{"compound": "amorphous Si3N4 surface with 4.3 NH2 and 4.3 NH groups per nm²", "system": "C atom (in C11H20O2; bonded to 3 H and C; one of 6 alike) of reacted 2,2,6,6-tetramethyl-3,5-heptanedione (enol) (inserted into a surface Si-N bond), 0.43 nm⁻² coverage", "method": "r2SCAN ΔSCF on r2SCAN+rVV10 geometries", "remark": "its lab check passed, but had no case like this; one small patch, and a learned potential made the glass; the surface is metastable, as it has a lower form; other products may be lower", "EB(C 1s) (adsorbate-free surface E_vac = 0, calibrated to one experimental line) [eV]": 288.62}